Computed values

Ni1 Ru1 Sc2 [P4/mmm], pressurized to 10 GPa
functional: DFT-HSE06
lowest optical phonon at the zone centre (negative if imaginary): 158.8 cm⁻¹

Zn3STe2 [Imm2]
functional: PET-OMAD-S (machine-learned potential)
lowest optical phonon at the zone centre (negative if imaginary): 51.12 cm⁻¹

AlB2-type ZrB2 [P6/mmm], +4.5% shear strain between [11-20] and [1-100]
functional: SOGGA
lowest optical phonon at the zone centre (negative if imaginary): 450.1 cm⁻¹

Na1 Rh1 S2 [P-3m1]
functional: DFT-PBEsol
lowest optical phonon at the zone centre (negative if imaginary): 122.2 cm⁻¹